Calculated properties

At the ωB97M-V//r2SCAN+rVV10 level, the reaction Al* + PEt3(g) → Al(PEt3)* at a top Al atom (originally bonded to 5 F) on α-AlF3(01-12), 5c site (1.92 nm² slab cell) (remark: not checked against measurements) shows a reaction energy of ligand uptake of -2.00 eV.

According to RPBE//r2SCAN+rVV10, the reaction Zr(OH)* + F* + H2O(g) → Zr(OH)2* + HF(g) at a top Zr atom (originally bonded to 6 F) on (100) face of β-ZrF4 (1.54 nm² slab cell) (remark: not checked against measurements) has a reaction energy of ligand uptake of 0.40 eV.

At the RPBE//r2SCAN+rVV10 level, the reaction Hf(OCH3)* + F* + CH3OH(g) → Hf(OCH3)2* + HF(g) at a top Hf atom (originally bonded to 6 F; already out on the surface, 6.3 Å from its lattice site) on fluorinated monoclinic HfO2(-111), with 18.3 F per nm² (in a rebuilt form of the surface, 1.31 nm² cell) (remark: not checked against measurements; includes a rearrangement of the surface; the surface has many rebuilt forms, and lower ones may exist; the surface is metastable, as it has a lower form) shows a reaction energy of ligand uptake of 0.71 eV.

According to HSE06-D3(BJ)//r2SCAN+rVV10, the reaction ZrBr3* + F* + SiBr4(g) → ZrBr4* + SiFBr3(g) at a top Zr atom (originally bonded to 6 F) on ZrF4 (amorphous) (1.39 nm² slab cell) (remark: not checked against measurements; a state may be metastable; one site of one small amorphous model) has a reaction energy of ligand uptake of 0.35 eV.